Simulation summary

I4/mmm In(001) on I41/amd MoB(001) was studied in r2SCAN+rVV10, where its work of separation equals 1.95 J/m^2, its shortest distance across the interface equals 2.38 Å and its Φ(film) − Φ(substrate) equals -0.586 eV.

the K2NiF4-type Ba₂ZrS₄(001)/tetragonal AlInAs₂(100) [zincblende (110)] interface, coincidence cell 2 was studied in r2SCAN+rVV10, where its work of separation equals 0.572 J/m^2, its shortest distance across the interface equals 2.23 Å and its interface dipole Δ equals -1.75 eV.

the tetragonal SrCu₂O₂(100)/tetragonal CdAs₂(110) interface was studied in r2SCAN+rVV10, where its work of separation equals 1.12 J/m^2, its shortest distance across the interface equals 2.06 Å and its interface dipole Δ equals 0.0640 eV.

the hexagonal AcBr₃(101̄1)/cubic BaSnO₃(100) interface was studied in r2SCAN+rVV10, where its work of separation equals 0.832 J/m^2, its shortest distance across the interface equals 2.54 Å and its interface dipole Δ equals 2.23 eV.